[r2SCAN meta-GGA] O7 Pb1 Ta2 Tl2 in I4/mmm: basal-plane hole effective mass = 0.79 m0, hole effective mass along c = 1.8 m0
[r2SCAN+rVV10] K2 Po2 Zn1 in Ibam: Zn quadrupolar coupling constant CQ (absolute value) = 1.32 MHz, highest Zn NQR frequency = 0.385 MHz, electric field gradient Vzz at Po = -50.5 ×10²¹ V/m², electric field gradient asymmetry η at the polonium nucleus = 0.06
[r2SCAN+rVV10] Ba2 Bi2 O1 Zn2 in P6_3/mmc: 11 component of the elastic stiffness tensor in Voigt notation = 89.4 GPa, 12 component of the elastic stiffness tensor in Voigt notation = 36.7 GPa, 13 component of the elastic stiffness tensor in Voigt notation = 26.3 GPa, 33 component of the elastic stiffness tensor in Voigt notation = 72.9 GPa, 44 component of the elastic stiffness tensor in Voigt notation = 36.6 GPa
[r2SCAN meta-GGA] MnCo5 in P4/mmm: atomic volume = 11.4 Å3/atom